Simulation summary

* tetragonal zirconium selenide (ZrSe2) (space group P42/nmc), at 2 GPa: DFT-PBEsol volume per atom 22.8 A^3/atom
* orthorhombic SnSiO4 (space group Cmmm), +1.6% biaxial strain in the (100) plane, other dimensions held: DFT-PBE total (electronic + ionic) dielectric constant 17.2